Calculated properties

DFT (PBEsol) gives barium bismuth oxide (Ba$_3$Bi$_4$O$_{12}$) (Im$\bar{3}$m, cubic) a density of 7.67 g/cm³, an energy above competing phases of 22 meV/atom and a states at Fermi level of 0.09 per eV per atom.

DFT (r2SCAN) predicts that tin antimonide (Sn$_4$Sb$_3$) (R$\bar{3}$m, rhombohedral) has a density of 6.72 g/cm³, an energy above competing phases of 35 meV/atom, a cohesive energy of 2.91 eV/atom and a states at Fermi level of 0.30 per eV per atom.

r²SCAN+rVV10 gives bismuth cadmium sulfide (Bi$_4$CdS$_7$) (P$\bar{3}$m1, trigonal) a net magnetic moment of 0.00 μB/atom.

DFT (r2SCAN) gives bismuth magnesium oxide (BiMg$_2$O$_4$) (Fd$\bar{3}$m, cubic) a formation energy of -2.11 eV/atom.

DFT (r2SCAN) predicts that intermetallic Pd$_3$CuIn$_4$ (Im$\bar{3}$m, cubic) has a ratio of the second-greatest to the greatest of the three principal plasma energies of 1, a share of sunlight that a flat surface absorbs of 30 %, a transmittance of daylight through a film 10 nm thick of 33 %, a plasmonic quality −ε1/ε2 at 633 nm of 0.56, a reflectance at 633 nm of 61 % and a contrast of the reflectance between polarisations at 633 nm of 0 points.

AMSET in r²SCAN with spin-orbit coupling gives Ga$_2$GeTe (I$\bar{4}$2d, tetragonal) (temperature: 300, carriers: holes, doping: 19) a Seebeck coefficient with 10¹⁹ holes per cm³ at 300 K by AMSET of 220 μV/K.

r²SCAN+rVV10 predicts that dysprosium gallium telluride (DyGaTe) (P$\bar{3}$m1, trigonal) has a volume of 28.3 Å³/atom.

Boltzmann equation in r²SCAN+U predicts that titanium vanadium oxide (Ti$_2$VO$_4$) (Fdd2, orthorhombic) (remark: without scattering by spins) has a ratio of the lattice thermal conductivity in r2SCAN+U at 300 K in the best direction to that in the worst of 1.5, a lattice thermal conductivity in r2SCAN+U at 300 K in the worst direction of 8.41 W/(m K) and a mean lattice thermal conductivity at 300 K by the Boltzmann equation in r2SCAN+U of 10.31 W/(m K).

DFT (r2SCAN) gives ReTiSrNaO$_6$ (P4mm, tetragonal) (remark: the magnetic order is undecided) a net magnetic moment of 0.00 μB/atom.

DFT (r2SCAN) gives gallium tin oxide (Ga$_2$Sn$_2$O$_7$) (I4/m, tetragonal) a volume of 12.2 Å³/atom.

r²SCAN, Reuss's bound at 300 K gives β-Mo$_2$HfO$_8$ a Reuss bulk modulus at 300 K by r2SCAN of 94.9 GPa.

r²SCAN+rVV10 gives Mg2HgZn2Se5 (I-4m2) a volume of 25.1 Å³/atom.

DFT (r2SCAN) predicts that γ-NaAsSe2 (Pc) has an electronic permittivity by r2SCAN of 6.80.

DFT (r2SCAN) gives tantalum technetium silicide (TaTcSi) (P$\bar{6}$2m, hexagonal) a resistivity at 300 K of a square wire 8 nm wide in r2SCAN of 86.8 μΩ cm.

DFT (r2SCAN) predicts that KBa2SrTi2Ta2O12 (R-3m) has a bulk modulus of 179 GPa.

HSE06, with r²SCAN's spin-orbit correction gives calcium lead telluride (CaPb$_4$Te$_5$) (I4/m, tetragonal) (wavelength: 850, thickness: 600, diameter: 5, bias: 1.2, gap: HSE06, bands: hse06) a calculated band gap in the photodiode of 0.84 eV.

r²SCAN+rVV10 gives potassium sodium aluminum telluride (KNaAl$_2$Te$_4$) (P4/mcc, tetragonal) a net magnetic moment of 0.00 μB/atom.

DFT (r2SCAN) gives In2MoS2 (P-6m2) a ratio of the second-greatest to the greatest of the three principal plasma energies of 1, a share of sunlight that a flat surface absorbs of 37 %, a transmittance of daylight through a film 10 nm thick of 38 %, a plasmonic quality −ε1/ε2 at 633 nm of 0.81, a reflectance at 633 nm of 65 % and a contrast of the reflectance between polarisations at 633 nm of 16 points.

r²SCANh gives Li5Zr5Os4AlSn5 (I-4) a net magnetic moment of 0.00 μB/atom.

r²SCAN+U predicts that the (131) face of calcium manganese oxide (CaMnO$_3$) (Cmcm, orthorhombic) has a surface energy of 1.29 J/m2.

r²SCAN+D4 predicts that orthorhombic GeS has a bulk modulus of 30 GPa. In experiments on GeS (Pnma), the bulk modulus is 40.7 GPa (alpha-SnS type).

r²SCAN+rVV10 gives BiGaKSb$_2$As (Pnma, orthorhombic) a volume of 30.6 Å³/atom.

PBEsol, with the gap widened to HSE06's gives WSeS (P-3m1) an electronic permittivity with the gap widened to HSE06's of 11.5 and a static permittivity with the gap widened to HSE06's of 11.6.

DFT (r2SCAN) predicts that intermetallic MnFe$_2$Co (F$\bar{4}$3m, cubic) has a density of 7.81 g/cm³, an energy above competing phases of 159 meV/atom, a cohesive energy of 4.32 eV/atom and a states at Fermi level of 0.94 per eV per atom.